* intermetallic TaPd2 (Immm, No. 71), (051) face: r²SCAN+rVV10 surface energy per unit area 2.69 J m⁻²